DFT results

1. rhombohedral W2Co3Ni3 (R32, rhombohedral), (10-10)-oriented surface, d_slab = 3.9 Å: r2SCAN+rVV10 electron work function 4.8 eV